Simulation summary

| Compound | Space group | Functional | ⟨d<sub>NN</sub>⟩ (Na site, 3-fold coordination) [Å] |
|---|---|---|---|
| ordered NaTa<sub>0.5</sub>Nb<sub>0.5</sub>O<sub>3</sub> | Cm, no. 8 | PBE | 2.625 |